First-principles data

HfZrO4 (Pc), manganese replacing hafnium (Mn_Hf), polar orthorhombic phase, Hf and Zr in alternate (001) planes, charge 0, spin 3/2, about C1 symmetry, nucleus: Zr with 7 O at 2.03 to 2.31 Å, 3.38 Å from the atom with the most spin by DFT-HSE06 (remark: not checked against measurements) => quadrupole coupling eQVzz/h of ⁹¹Zr -26.6 MHz, field-gradient asymmetry η 0.77
monoclinic ZrO2 (P21/c), La on Zr's site next to interstitial H, charge +1, spin 1/2, about C1 symmetry, nucleus: Zr with 7 O at 2.01 to 2.37 Å, 2.13 Å from the atom with the most spin by DFT-HSE06 (remark: a lower, rearranged state exists) => quadrupole coupling eQVzz/h of ⁹¹Zr -45.5 MHz, field-gradient asymmetry η 0.13, net spin on the atom (in its Voronoi cell) -0.015 electrons, net s spin on the atom (in its PAW sphere) -0.002 electrons, net d spin on the atom (in its PAW sphere) -0.011 electrons